At the r²SCAN level, zinc atom replacing aluminum at the Σ3 [1-10](112) symmetric tilt grain boundary in NiAl of CsCl type (substituting on the most open Al site, one solute atom per 0.80 nm²) (remark: not checked against measurements) shows an E_seg vs. substitutional solute in bulk NiAl (E_seg < 0: segregation favored) of 0.03 eV.